When an O atom (bonded to 1 Ga and 3 Zn; 3.88 Å from the defect) at an O vacancy holding one H (charge +1; as H on metal; the missing O was bonded to 1 In, 1 Ga and 2 Zn; nearest metals Ga at 1.8 Å, Zn at 2.0 Å, In at 2.1 Å, Zn at 2.7 Å and Zn at 3.0 Å) in amorphous In-Ga-Zn oxide (In:Ga:Zn = 5:1:6) is calculated with HSE06 on r2SCAN geometries (remark: such values missed their lab check; a learned potential made the glass), the quadrupole coupling C_Q of ¹⁷O is 4.22 MHz.
When interstitial O in amorphous Ga-Zn oxide (Ga:Zn = 2:1) (at a site where it rests at charge 0 as a peroxide ion, with O bonded to Ga at 1.85 Å, Ga at 1.97 Å, and O bonded to Zn at 2.03 Å, Ga at 2.13 Å) is calculated with DD-PBE0 (remark: a learned potential made the glass; not checked against measurements, and a related check on crystals missed; a single hole may be bound too weakly; one site in one model), the effective correlation energy U is -2.02 eV.
We ran hybrid DFT (HSE06) on O interstitial in amorphous In-Ga-Zn-O (In:Ga:Zn = 10:1:1) (site whose q = 0 optimized structure is a peroxide, cation distances 2.29 and 2.37 Å (both In) for one O, 2.07 Å (Zn), 2.18 Å (In) and 2.30 Å (In) for the other) (remark: a learned potential made the glass; not checked against measurements, and a related check on crystals missed; a single hole may be bound too weakly; one site in one model) and found that its transition level below conduction band (0/-1) is 0.64 eV, its transition level below conduction band (-1/-2) is 0.65 eV, its transition level above valence band (0/-1) is 1.43 eV and its transition level above valence band (-1/-2) is 1.43 eV.
When an O atom (bonded to 3 In and 1 Zn; 2.98 Å from the defect) at an O vacancy holding one H (charge +1; as H on metal; the missing O was bonded to 1 In and 3 Zn; nearest metals Zn at 1.9 Å, Zn at 2.0 Å, In at 2.4 Å, Zn at 2.8 Å and Zn at 3.1 Å) in amorphous In-Zn oxide (In:Zn = 1:5) is calculated with HSE06 on r2SCAN geometries (remark: such values missed their lab check; a learned potential made the glass), the quadrupole coupling C_Q of ¹⁷O is 3.21 MHz.
We ran rev-vdW-DF2 on a single N_Si defect in the first atomic layer of Ti5Si3(0001) (Si/Ti termination) and found that its height of N above the clean surface's top atoms is -0.51 Å, its displacement of N from the lattice site is 0.76 Å, its distance from N to the nearest Ti is 2.04 Å, its Bader charge of N is -1.65 e and its largest displacement of a host atom is 0.55 Å.
We ran r2SCAN+rVV10 on rev-vdW-DF2 geometries on an ordered monolayer of the amine C6H7N (R-NH2 → RNH2*, R = phenyl) on bare TiN(100) (3.74 molecules per nm², 1 per cell) (remark: this kind of calculation missed its lab check; such changes were mostly too negative) and found that its change in work function on coating is -0.96 eV.
When the reaction Ta((CH3)3CN)(N(CH3)2)3(g) + 4 SiH3Cl(g) → TaSi2(s) + CH3C(CH2)CH3(g) + 2 CH3NCH2(g) + 2 SiCl2(g) + 2 HCN(g) + 19/2 H2(g) is calculated with optB88-vdW//rev-vdW-DF2 (remark: this method missed its lab check, putting depositions too far uphill), the electronic reaction energy is 9.45 eV, the reaction free energy with each gas at 1 bar (200 °C) is 0.75 eV, the reaction free energy with each gas at 1 bar (300 °C) is -0.78 eV and the reaction free energy with each gas at 1 bar (400 °C) is -2.32 eV.
We ran HSE06 on r2SCAN geometries on hexagonal SiC (4H, P6₃mc) with 3.0×10²¹ B atoms/cm³ occupying 6.25% of the Si positions (periodic neutral impurity centers of 3m symmetry, hexagonal site with a first shell of 4 C, pristine r2SCAN lattice vectors, non-SOC calculation) (remark: this method missed its lab check; another form is close in energy, and other methods may prefer it) and found that its theoretical change in the band gap on doping (between the host-like band edges) is -0.206 eV.
When a neutral Mo vacancy (V_Mo) in molybdenum phosphide (MoP) (space group P-6m2, No. 187) is calculated with RPBE on r2SCAN geometries (remark: not checked against measurements), the formation energy (against bulk Mo) is 2.08 eV.
We ran harmonic transition-state theory on optB88-vdW//rev-vdW-DF2 on the reaction cyclo[C(CHCH3)CHCHCHCH]* → cyclo[C(CHCH2)CHCHCHCH]* + H* on Al-terminated RuAl(100) (remark: the same calculation in rev-vdW-DF2 missed its lab check on barriers) and found that its log10 of the forward rate constant in s⁻¹ (200 °C) is 1.0, its log10 of the forward rate constant in s⁻¹ (300 °C) is 3.2, its log10 of the forward rate constant in s⁻¹ (400 °C) is 4.7, its log10 of the backward rate constant in s⁻¹ (300 °C, per site at unit coverages) is 6.0 and its log10 of the reaction probability per collision from the gas (300 °C) is 0.0.
We ran DFT (LDA) on Ca-alloyed SrTiO3 perovskite with 4 Ca on the Sr sublattice per 8 formula units (single SQS, (111) film under 0% biaxial strain, space group P1, pseudocubic axes a ≤ b ≤ c) (remark: the same calculation in PBEsol on the r2SCAN+rVV10 structure missed its lab check) and found that its optical permittivity along a is 6.17, its optical permittivity along b is 6.14 and its optical permittivity along c is 5.75.
We ran DFT (r2SCAN) on Rh replacing Al at the coincidence interface of RhAl(110) with O-terminated α-quartz SiO2(0001) (1 antisite/1.25 nm², 10:6 surface-cell match, twist angle 0°, strain in SiO2 of 0.9% and -1.1%) (remark: this method missed its lab check; an idealized interface, with no sites tried inside the SiO2; the partner has distorted; the conductor would break within itself first; the fracture surfaces are metastable; the bare oxygen-rich face may have a lower form) and found that its Rice-Wang change in the work of separation per antisite atom (negative if embrittling) (antisite atom on the RhAl fracture surface) is -1.93 eV and its change in the work of separation per area (antisite atom on the RhAl fracture surface) is -0.25 J/m².
We ran r2SCAN+rVV10//rev-vdW-DF2 on the reaction Ir(acac)(CO)2(g) + 1/2 SiH4(g) → Ir(s) + 1/2 SiH3OC(CH3)(CHC(CH3)(O))(g) + 2 CHCOH(g) + 1/2 CO2(g) (acac: acetylacetonate) (remark: this method missed its lab check, putting depositions too far uphill) and found that its electronic reaction energy is 5.05 eV, its reaction free energy with each gas at 1 bar (200 °C) is 3.69 eV, its reaction free energy with each gas at 1 bar (300 °C) is 3.42 eV and its reaction free energy with each gas at 1 bar (400 °C) is 3.16 eV.
When Ba3Ge5 (space group Cmcm, No. 63) (r2SCAN-relaxed structure, b < a < c) is calculated with r2SCAN + Boltzmann transport with a constant mean free path (remark: not checked against measurements), the transverse orbital magnetoresistance Δρ/ρ (averaged over three axes, with field times mean free path at 100 T nm) is 2.4 %, the transverse orbital magnetoresistance Δρ/ρ (averaged over three axes, with field times mean free path at 1000 T nm) is 62 %, the longitudinal orbital magnetoresistance Δρ/ρ (averaged over three axes, with field times mean free path at 100 T nm) is 1.2 % and the longitudinal orbital magnetoresistance Δρ/ρ (averaged over three axes, with field times mean free path at 1000 T nm) is 23 %.
When interstitial Cr (Cr_i) in silicon (Si) (charge +1, spin 5/2, about Td symmetry, nucleus: Si with 4 Si at 2.35 to 2.42 Å and 1 Cr at 2.75 Å, 2.75 Å from the atom with the most spin, mean of 6 alike) is calculated with DD-PBE0 on HSE06 geometries, the net spin on the atom (in its Voronoi cell) is 0.064 electrons.
When the gas-phase reaction HfI(OMe)3 → Hf(OMe)3 + I is calculated with a collision-limit estimate on PBE0-D3(BJ) (remark: not checked against measurements), the log10 of an upper bound on the high-pressure rate constant in s⁻¹ (200 °C) is -22.0, the log10 of an upper bound on the high-pressure rate constant in s⁻¹ (300 °C) is -14.9 and the log10 of an upper bound on the high-pressure rate constant in s⁻¹ (400 °C) is -9.8.
We ran HSE06-D3(BJ)//r2SCAN+rVV10 on the reaction [C2H4S2]H* + MoO2Cl2 → [C2H4S2]MoO2Cl* + HCl at a full inhibitor layer of 1,2-ethanedithiol (bound by ethanedithiol + NH2* → C2H5S2* + NH3; 3.4 per nm²), less one molecule per cell, on amorphous Si3N4 with 4.3×10¹⁴ cm⁻² NH2 and 4.3×10¹⁴ cm⁻² NH (A = 1.16 nm² per cell) (remark: not checked against measurements; its edge-sharing tetrahedra may be unusually reactive; one patch of a glass that a learned potential made; the reference layer relaxed to a lower form; the slab has a lower form) and found that its transition-state energy (relative to the separated reactants) is 0.02 eV, its activation barrier (from the adsorbed state) is 1.11 eV, its reaction energy (from the separated reactants to the adsorbed products) is -0.30 eV and its reaction energy (from the separated reactants to the separated products) is -0.12 eV.
We ran DD-r2SCAN on the H-As pair (H_i–As_B) in cubic boron arsenide (lowest-energy configuration for each charge state) (remark: not checked against measurements) and found that its lowest principal value of the elastic dipole (positive if it expands the crystal) (charge 0) is 15.6 eV, its middle principal value of the elastic dipole (positive if it expands the crystal) (charge 0) is 19.8 eV and its highest principal value of the elastic dipole (positive if it expands the crystal) (charge 0) is 19.8 eV.
We ran PBE0-D3(BJ)/SMD//B3LYP-D4 on the aqueous cleavage of the Ge-F bond of [GeF5-F]²⁻ by water (3 further explicit waters, in pure water, dissociative path) (remark: this method missed its lab check; continuum solvation is poor at so high a charge) and found that its Gibbs energy of the reactant complex relative to the separated reactants (25 °C) is 6.2 kJ/mol, its Gibbs energy of the first transition state relative to the separated reactants (Ge-F breaks, 25 °C) is 87.6 kJ/mol, its Gibbs energy of the intermediate relative to the separated reactants (with the bond broken and nothing in its place, 25 °C) is 80.1 kJ/mol and its Gibbs energy of the product complex relative to the separated reactants (25 °C) is 28.1 kJ/mol.
We ran r2SCAN-D4//ωB97X-D3(BJ) on the gas-phase dissociative ionization e⁻ + Hf(NH2)3(NMe2) → Hf(NH2)3 + NMe2⁺ + 2 e⁻ (remark: not checked against measurements; a ground state's spin is unsure; the ion is taken intact, though it has a lower isomer) and found that its thermochemical threshold energy at 0 K is 12.39 eV.
We ran ωB97M-V//ωB97X-D3(BJ) on OH neutral loss (GeH2(OH)2⁻ → GeH2(OH)⁻, gas phase) (remark: not checked against measurements; the ion is at best metastable) and found that its dissociation energy at 0 K is 2.09 eV.
When a C atom (bonded to 2 H, C and Zn) of intact adsorbed ZnEt2 on Mo(110)-(2×1) with 0.5 ML of O in threefold hollow sites (coverage = 0.89/nm2) is calculated with r2SCAN ΔSCF on r2SCAN+rVV10 geometries (remark: its lab check passed, but had no case like this; at best metastable, as a reacted form is lower), the core-level C 1s binding energy (from the Fermi level, calibrated to one measured line) is 282.98 eV.
We ran r2SCAN+rVV10 on a surface O atom (bonded to 3 Al; accepting an H bond from O; 2.9 Å below the adsorbate-free surface's top heavy atom) beside intact adsorbed TiBr4 on amorphous Al2O3 surface at a coverage of 7.2 OH per nm² (coverage = 0.90/nm2) (remark: one small patch, and a learned potential made the glass; the surface is metastable, as it has a lower form; partly dissociated, with a bond stretched by over 18%; a bond of the surface opens) and found that its shortest bond length O-Al is 1.80 Å, its longest bond length O-Al is 1.92 Å and its hydrogen-bond length from H to its acceptor (accepted from O) is 1.62 Å.
We ran harmonic transition-state theory on rev-vdW-DF2 on the reaction HI* + O* → OH* + I* on Cu(111) (remark: this method missed its lab check on barriers; probably too high; no saddle, as the path falls straight to the products) and found that its log10 of the backward rate constant in s⁻¹ (300 °C, per site at unit coverages) is -3.9.
When electron ionization of gaseous Co(CO)(NO)(PH3) with neutral loss of Co(CO)(NO) to leave PH3⁺ and 2 free electrons is calculated with PBE0-D3(BJ)//ωB97X-D3(BJ) (remark: not checked against measurements), the thermochemical threshold energy at 0 K is 10.91 eV.
We ran hybrid DFT (HSE06) on N on O's site in amorphous InGaZnO4 of low density (4.75 g/cm³) (at an O site originally bonded to Ga at 1.82 Å, In at 2.15 Å, In at 2.16 Å) (remark: a learned potential made the glass; not checked against measurements, and a related check on crystals missed; the RPA puts such levels lower in energy; one site in one model) and found that its transition level below conduction band (+1/-1) is 1.32 eV.
When S substituting for Al at the coincidence interface of RuAl(110) with Ti-terminated TiN(111) (1 solute per 1.64 nm², 13:21 surface unit cell match, twist angle 11.3°, TiN strain 1.7% and -1.2%) is calculated with DFT-PBEsol (remark: not checked against measurements; an idealized interface, with no sites tried inside the TiN), the segregation energy from a substitutional site in bulk RuAl (negative if bound) (most stable site) is -1.14 eV.
When a Me-amd overlayer on the mixed Al/Ni-terminated (110) face of NiAl (0.94 nm² cell, Me-amd: N,N'-dimethylacetamidinate) is calculated with rev-vdW-DF2, the work function (1.1 per nm²) is 3.58 eV, the mean Bader charge per adsorbate (1.1 per nm²) is -0.90 e, the work function (2.1 per nm²) is 2.89 eV, the mean Bader charge per adsorbate (2.1 per nm²) is -0.94 e, the work function (3.2 per nm²) is 2.52 eV and the mean Bader charge per adsorbate (3.2 per nm²) is -0.89 e.
We ran RPBE//rev-vdW-DF2 on the (311) surface of NiSi2 (space group Fm-3m) (outer planes as cut: Si/Ni/Si/Si at depths of 0.0/0.4/0.8/1.6 Å) (remark: not checked against measurements) and found that its work function is 4.77 eV. Experiment gives NiSi2 (Fm-3m) a work function of 5.03 eV.
We ran r2SCAN + T-matrix and Boltzmann transport on interstitial Mg (Mg_i) in c-boron nitride (defects of charge +2 at 1 × 10²⁰ cm⁻³, no scattering by free electrons or holes) (remark: this method missed its lab check on dopants that give free carriers; the defect's scattering is probably a little low) and found that its lattice thermal conductivity at 300 K (free paths limited by boundaries to 20 nm) is 48.3 W/(m K), its lattice thermal conductivity at 300 K (free paths limited by boundaries to 100 nm) is 99.5 W/(m K) and its lattice thermal conductivity at 300 K (free paths limited by boundaries to 1000 nm) is 163 W/(m K).
When Al_i migration in gallium phosphide (GaP) (path: the lowest for long-range travel, charge +1) is calculated with DFT (r2SCAN) (remark: a rival form or path lies close; not checked against measurements), the migration barrier at a hydrostatic volume change of -1.5% is 1.340 eV, the migration barrier at a hydrostatic volume change of +1.5% is 1.295 eV, the migration barrier at -2% biaxial strain in the (001) plane in the most favourable orientation is 1.322 eV, the migration barrier at +2% biaxial strain in the (001) plane in the most favourable orientation is 1.253 eV, the migration barrier at -1% strain under uniaxial stress along [110] in the most favourable orientation is 1.294 eV and the migration barrier at +1% strain under uniaxial stress along [110] in the most favourable orientation is 1.272 eV.
When substitutional Na on the Ga site (Na_Ga) in gallium nitride (GaN) (total spin moment of 3 μB in the +1 charge state and 2 μB in the 0 charge state) is calculated with HSE06 + one-dimensional multiphonon theory (remark: the spin is unsure; from an extrapolated curve; such values missed their lab check badly, and real capture can be far faster), the direct multiphonon capture cross-section at 300 K (hole capture at charge 0) is 7.4e-15 cm², the direct multiphonon capture cross-section at 150 K (hole capture at charge 0) is 1.1e-14 cm², the direct multiphonon capture cross-section at 450 K (hole capture at charge 0) is 5.6e-15 cm², the direct multiphonon capture coefficient at 300 K (hole capture at charge 0) is 7.4e-08 cm³/s and the activation energy of the capture cross-section near 300 K (hole capture at charge 0) is -0.02 eV.